DFT results

1. a-InGaZnO₄ at a low density of 5.53 g/cm³, O atom (bonded to 3 In; 3.75 Å from the defect) at an O vacancy (charge +2; the missing O was bonded to 2 In and 1 Zn; nearest metals Zn at 2.8 Å, In at 2.9 Å, Zn at 3.2 Å, In at 3.3 Å and Ga at 3.6 Å): LAK on r²SCAN geometries (remark: such values missed their lab check; a learned potential made the glass) electric quadrupole coupling constant C_Q of the O-17 nucleus 4.00 MHz